At the r2SCAN+rVV10 level, S2Se3Y4 (C2/m) shows a volume per atom of 25.3 Å^3/atom.
At the DFT-r2SCAN level, Co3Ge4NiY2 (P-4m2) shows a stiffness coefficient c11 of 215 GPa, a stiffness coefficient c12 of 66.5 GPa, a stiffness coefficient c13 of 120 GPa, a stiffness coefficient c33 of 190 GPa, a stiffness coefficient c44 of 63.3 GPa and a stiffness coefficient c66 of 36.8 GPa.
At the r2SCAN+rVV10 level, Cl6Cs2InNd (P21/c) (remark: 4f levels left out) shows a formation energy relative to the convex hull of 54 meV atom⁻¹ and a ρ of 3.45 g/cc.
At the DFT-r2SCAN level, Ca2InPt4Sb3 (P-4m2) shows a n(Sb 5s) per atom summed over filled states of 1.6, a DOS-weighted average of E − EF over occupied Sb 5s states of -10.30 eV, a n(Sb 5p) per atom summed over filled states of 3.6 and a DOS-weighted average of E − EF over occupied Sb 5p states of -4.12 eV.